First-principles data

With r²SCAN, we obtain for RbSc₂Br₇ in #65 (remark: doubtful) a harmonic average of the effective mass of holes over crystal directions of 1.558 m_e.
With r2SCAN+rVV10, we obtain for InAlGa₂O₆ in #8 a harmonic average of the effective mass of holes over crystal directions of 2.798 m_e and an E_mix (ref. InAl₃O₆ and InGa₃O₆, both Cm) of 4.470 meV atom⁻¹.
Calculations on Ag₂SnGeBr₆ in #146 with r²SCAN (remark: doubtful: two programs disagree under PBEsol) yield a harmonic average of the effective mass of holes over crystal directions of 1.289 m_e.
With GLLB-SC, we obtain for HfGe2Si3N8 in R-3m a harmonic average of the effective mass of holes over crystal directions of 0.585 m_e.